According to r²SCAN+rVV10, a free-standing (001) slab of antipolar orthorhombic (Pbca) HfO₂ with 6 cation layers (indexed on a 10.0 × 5.2 × 5.0 Å cell, bare, doped with 2 N for O and 1 O vacancy per 52 Å² cell, dopants in the outermost cation layer) (remark: not checked against measurements; the k-mesh can miss a band edge) has an ionization energy of the surface near the dopants of 5.90 eV, an E_vac − E_VBM at the far surface of 6.96 eV, a depth of the conduction band minimum below the vacuum level of the face near the dopants of 2.37 eV, an electron affinity of the far surface of 3.43 eV and a calculated VBM–CBM gap (counting any surface states) of 3.5 eV.